Calculated properties

With DFT-r2SCAN, we obtain for VSbO4 (I41md) (remark: without LO-TO splitting) a highest zone-center phonon frequency of 759 cm⁻¹.